compound; space group; method; result
Ca1 Ir1 La1; Pnma; HSE06 hybrid DFT; electronic DOS in a window of about ±0.4 eV centered on the Fermi energy 0.423 states/eV per atom
TiMo8; I4/mmm; r2SCAN meta-GGA; electronic DOS in a window of about ±0.2 eV centered on the Fermi energy 0.493 states/eV per atom